WOCl4/CoSi2(111), clean surface, Si-Co-Si trilayer termination (intact molecule, surface coverage 0.91 nm^-2) was studied in rev-vdW-DF2 (remark: partly dissociated, with a bond stretched by over 18%; at best metastable, as a reacted form is lower in r2SCAN+rVV10), where its shortest bond from adsorbate W to surface Si equals 2.53 Å.